| formula | space group | functional | result |
|---|---|---|---|
| Tl₂V₃Br₈ | C2/m, monoclinic | r2SCAN+U+rVV10 | electric field gradient V_zz at Tl -11.0 ×10²¹ V/m²; EFG asymmetry parameter η at the Tl site 0.03 |
| Sn3AsSe6 | P21/m | r2SCAN+rVV10 | electric field gradient V_zz at As -1.91 ×10²¹ V/m²; EFG asymmetry parameter η at the As site 0.38; As quadrupolar coupling magnitude 14.4 MHz; highest nuclear quadrupole resonance frequency of arsenic 7.35 MHz |
| Li₃CeY₂S₆ | C2/m, monoclinic | DFT-r2SCAN | electric field gradient V_zz at Y 1.04 ×10²¹ V/m²; EFG asymmetry parameter η at the Y site 0.04 |
| Sr2YWO6 | C2/m | r2SCAN+U | electric field gradient V_zz at W 9.68 ×10²¹ V/m²; EFG asymmetry parameter η at the W site 0.37 |
| ScIn₃S₆ | R3, rhombohedral | DFT-r2SCAN | electric field gradient V_zz at Sc 0.38 ×10²¹ V/m²; EFG asymmetry parameter η at the Sc site 0.00; Sc quadrupolar coupling magnitude 2.04 MHz; highest nuclear quadrupole resonance frequency of scandium 0.437 MHz |
| ZrNb₅Ru₆ | P2/m, monoclinic | DFT-r2SCAN | electric field gradient V_zz at Zr 2.07 ×10²¹ V/m²; EFG asymmetry parameter η at the Zr site 0.83; Zr quadrupolar coupling magnitude 8.82 MHz; highest nuclear quadrupole resonance frequency of zirconium 2.40 MHz |
| CuCd₂GaSe₄ | I-42m, tetragonal | r2SCAN+rVV10 | electric field gradient V_zz at Ga 1.17 ×10²¹ V/m²; EFG asymmetry parameter η at the Ga site 0.00; Ga quadrupolar coupling magnitude 4.83 MHz; highest nuclear quadrupole resonance frequency of gallium 2.41 MHz; electric field gradient V_zz at Se 14.1 ×10²¹ V/m²; EFG asymmetry parameter η at the Se site 0.04 |
| Cr3Pd12Cu | P4/mmm | DFT-r2SCAN | electric field gradient V_zz at Cu 0.28 ×10²¹ V/m²; EFG asymmetry parameter η at the Cu site 0.00; Cu quadrupolar coupling magnitude 1.46 MHz; highest nuclear quadrupole resonance frequency of copper 0.732 MHz |
| LaRu₂Zn₂C | P4/mmm, tetragonal | DFT-r2SCAN | electric field gradient V_zz at La -14.4 ×10²¹ V/m²; EFG asymmetry parameter η at the La site 0.00; La quadrupolar coupling magnitude 71.7 MHz; highest nuclear quadrupole resonance frequency of lanthanum 15.4 MHz; electric field gradient V_zz at Ru 8.80 ×10²¹ V/m²; EFG asymmetry parameter η at the Ru site 0.43 |
| Ba₂CuTaS₆ | P-3m1, trigonal | DFT-r2SCAN | electric field gradient V_zz at S 9.16 ×10²¹ V/m²; EFG asymmetry parameter η at the S site 0.22; S quadrupolar coupling magnitude 15.4 MHz; highest nuclear quadrupole resonance frequency of sulfur 7.75 MHz |
| RbBa2BiO5 | Immm | DFT-r2SCAN | electric field gradient V_zz at Rb 8.08 ×10²¹ V/m²; EFG asymmetry parameter η at the Rb site 0.13; Rb quadrupolar coupling magnitude 26.1 MHz; highest nuclear quadrupole resonance frequency of rubidium 13.1 MHz; electric field gradient V_zz at Ba -8.65 ×10²¹ V/m²; EFG asymmetry parameter η at the Ba site 0.96 |
| Rb3MnCl7 | P4/mbm | r2SCAN+U+rVV10 | electric field gradient V_zz at Mn -1.39 ×10²¹ V/m²; EFG asymmetry parameter η at the Mn site 0.22; Mn quadrupolar coupling magnitude 11.1 MHz; highest nuclear quadrupole resonance frequency of manganese 3.31 MHz |
| SrCu3Se3 | R-3 | DFT-r2SCAN | electric field gradient V_zz at Sr -2.46 ×10²¹ V/m²; EFG asymmetry parameter η at the Sr site 0.00; Sr quadrupolar coupling magnitude 18.2 MHz; highest nuclear quadrupole resonance frequency of strontium 3.03 MHz; electric field gradient V_zz at Cu 0.74 ×10²¹ V/m²; EFG asymmetry parameter η at the Cu site 0.84 |
| CaZn₂N₂ | P-3m1, trigonal | DFT-r2SCAN | electric field gradient V_zz at Ca -1.02 ×10²¹ V/m²; EFG asymmetry parameter η at the Ca site 0.00; Ca quadrupolar coupling magnitude 1.00 MHz; highest nuclear quadrupole resonance frequency of calcium 0.215 MHz; electric field gradient V_zz at Zn 4.64 ×10²¹ V/m²; EFG asymmetry parameter η at the Zn site 0.00 |
| KV₄(P₄O₁₃)(PO₄)(P₂O₇) | P-1, triclinic | r2SCAN+U | electric field gradient V_zz at K 1.78 ×10²¹ V/m²; EFG asymmetry parameter η at the K site 0.87; K quadrupolar coupling magnitude 2.59 MHz; highest nuclear quadrupole resonance frequency of potassium 1.45 MHz |
| AlIrO₄ | Cmmm, orthorhombic | DFT-r2SCAN | electric field gradient V_zz at Al 1.04 ×10²¹ V/m²; EFG asymmetry parameter η at the Al site 0.80; Al quadrupolar coupling magnitude 3.70 MHz; highest nuclear quadrupole resonance frequency of aluminum 1.01 MHz |
| CsCeNiS3 | Cmcm | r2SCAN+rVV10 | electric field gradient V_zz at Cs 6.77 ×10²¹ V/m²; EFG asymmetry parameter η at the Cs site 0.61; Cs quadrupolar coupling magnitude 0.561 MHz; highest nuclear quadrupole resonance frequency of cesium 0.116 MHz; electric field gradient V_zz at Ni -14.1 ×10²¹ V/m²; EFG asymmetry parameter η at the Ni site 0.88 |
| Mg₂WMoO₆ | P2₁/c, monoclinic | r2SCAN+U | electric field gradient V_zz at Mo 5.19 ×10²¹ V/m²; EFG asymmetry parameter η at the Mo site 0.20; Mo quadrupolar coupling magnitude 2.76 MHz; highest nuclear quadrupole resonance frequency of molybdenum 0.821 MHz |
| Zr₆RuCu₅ | Cmmm, orthorhombic | DFT-r2SCAN | electric field gradient V_zz at Ru -0.55 ×10²¹ V/m²; EFG asymmetry parameter η at the Ru site 0.23; Ru quadrupolar coupling magnitude 6.07 MHz; highest nuclear quadrupole resonance frequency of ruthenium 1.80 MHz |
| Ba₅SbP₂ | I4/mcm, tetragonal | r2SCAN+rVV10 | electric field gradient V_zz at Sb -0.72 ×10²¹ V/m²; EFG asymmetry parameter η at the Sb site 0.00; Sb quadrupolar coupling magnitude 9.45 MHz; highest nuclear quadrupole resonance frequency of antimony 2.84 MHz; electric field gradient V_zz at P 0.99 ×10²¹ V/m²; EFG asymmetry parameter η at the P site 0.94 |
| Ba3Te2Se | P-3m1 | r2SCAN+rVV10 | electric field gradient V_zz at Te 1.68 ×10²¹ V/m²; EFG asymmetry parameter η at the Te site 0.00; electric field gradient V_zz at Se -1.72 ×10²¹ V/m²; EFG asymmetry parameter η at the Se site 0.00 |
| BaCdAsF | P4/nmm | DFT-r2SCAN | electric field gradient V_zz at Ba 4.41 ×10²¹ V/m²; EFG asymmetry parameter η at the Ba site 0.00; Ba quadrupolar coupling magnitude 25.1 MHz; highest nuclear quadrupole resonance frequency of barium 12.6 MHz; electric field gradient V_zz at Cd -1.52 ×10²¹ V/m²; EFG asymmetry parameter η at the Cd site 0.00 |
| K₄UO₂(PO₄)₂ | P4₂/nmc, tetragonal | DFT-r2SCAN | electric field gradient V_zz at K 1.47 ×10²¹ V/m²; EFG asymmetry parameter η at the K site 0.37; K quadrupolar coupling magnitude 2.14 MHz; highest nuclear quadrupole resonance frequency of potassium 1.10 MHz; electric field gradient V_zz at U 94.3 ×10²¹ V/m²; EFG asymmetry parameter η at the U site 0.00 |
| Ba₂BiFeO₆ | Fm-3m, cubic | r2SCAN+U | electric field gradient V_zz at Ba -0.21 ×10²¹ V/m²; EFG asymmetry parameter η at the Ba site 0.00; Ba quadrupolar coupling magnitude 1.20 MHz; highest nuclear quadrupole resonance frequency of barium 0.598 MHz; electric field gradient V_zz at Fe 0.068 ×10²¹ V/m²; EFG asymmetry parameter η at the Fe site 0.00 |
| α-lithium ferrite | - | r2SCAN+U | electric field gradient V_zz at Li 0.094 ×10²¹ V/m²; EFG asymmetry parameter η at the Li site 0.00; Li quadrupolar coupling magnitude 0.091 MHz; highest nuclear quadrupole resonance frequency of lithium 0.046 MHz |
| Ca2Au3In | Imm2 | DFT-r2SCAN | electric field gradient V_zz at In 14.6 ×10²¹ V/m²; EFG asymmetry parameter η at the In site 0.81; In quadrupolar coupling magnitude 273 MHz; highest nuclear quadrupole resonance frequency of indium 42.9 MHz |
| Cu₄CrTe₄ | I-42m, tetragonal | DFT-r2SCAN | electric field gradient V_zz at Cr -0.08 ×10²¹ V/m²; EFG asymmetry parameter η at the Cr site 0.00; Cr quadrupolar coupling magnitude 0.302 MHz; highest nuclear quadrupole resonance frequency of chromium 0.151 MHz; electric field gradient V_zz at Te 4.54 ×10²¹ V/m²; EFG asymmetry parameter η at the Te site 0.55 |
| Sc4Co2Ag | R-3m | DFT-r2SCAN | electric field gradient V_zz at Co 1.25 ×10²¹ V/m²; EFG asymmetry parameter η at the Co site 0.08; Co quadrupolar coupling magnitude 12.7 MHz; highest nuclear quadrupole resonance frequency of cobalt 2.71 MHz; electric field gradient V_zz at Ag -0.49 ×10²¹ V/m²; EFG asymmetry parameter η at the Ag site 0.34 |
| Zr₃Tc₂Au | P4/mmm, tetragonal | DFT-r2SCAN | electric field gradient V_zz at Tc 4.78 ×10²¹ V/m²; EFG asymmetry parameter η at the Tc site 0.00; Tc quadrupolar coupling magnitude 14.9 MHz; highest nuclear quadrupole resonance frequency of technetium 2.49 MHz |
| LaIr₂Zn₄ | P4₂/mnm, tetragonal | DFT-r2SCAN | electric field gradient V_zz at La -7.96 ×10²¹ V/m²; EFG asymmetry parameter η at the La site 0.60; La quadrupolar coupling magnitude 39.7 MHz; highest nuclear quadrupole resonance frequency of lanthanum 8.18 MHz; electric field gradient V_zz at Zn 7.29 ×10²¹ V/m²; EFG asymmetry parameter η at the Zn site 0.48 |
| Rb₂Pt(OH)₆ | P-3, trigonal | r2SCAN+rVV10 | electric field gradient V_zz at Rb 0.66 ×10²¹ V/m²; EFG asymmetry parameter η at the Rb site 0.00; Rb quadrupolar coupling magnitude 2.12 MHz; highest nuclear quadrupole resonance frequency of rubidium 1.06 MHz; electric field gradient V_zz at O -13.0 ×10²¹ V/m²; EFG asymmetry parameter η at the O site 0.68 |
| FeZnAl2 | P4/mmm | DFT-r2SCAN | electric field gradient V_zz at Fe 0.82 ×10²¹ V/m²; EFG asymmetry parameter η at the Fe site 0.00; electric field gradient V_zz at Zn -3.32 ×10²¹ V/m²; EFG asymmetry parameter η at the Zn site 0.00; Zn quadrupolar coupling magnitude 9.80 MHz; highest nuclear quadrupole resonance frequency of zinc 2.94 MHz |